When a manganese-for-tungsten substitution in monoclinic tungsten trioxide (#14) is calculated with r2SCAN with HSE06 band edges (remark: the carriers may be the host's own; a further charge may be stable; this method missed its lab check), the lowest stable charge state is -4 e.